With RPBE//rev-vdW-DF2, we obtain for the reaction Ru(PhEt)* + O* → Ru* + cyclo[C(CH2CH3)CH(O)CHCHCHCH]* on Ru(10-15) (PhEt: ethylbenzene) (remark: the barrier may be too low, as DFT didn't follow the whole path; a much lower path may exist; only an estimate, as no saddle converged) an activation barrier from the separately adsorbed reactants of 2.61 eV.